Calculated properties

r2SCAN on r2SCAN+rVV10 geometries run on non-crystalline SiO2, reaction Si-O + H2 → Si-H + H-O of one molecule with one Si-O bond, attack on Si bonded to 4 O, cleaving one 1.64 Å bond to O that bridges 2 Si at 157°, site chosen for low product energy (remark: barely checked against measurements; a learned potential made the glass; probably about 0.2 eV too low, to judge by coupled cluster on molecules) finished: transition-state energy (relative to the free gas and the empty glass) = 2.41 eV, activation barrier (from the molecule's lowest state beside the bond) = 2.21 eV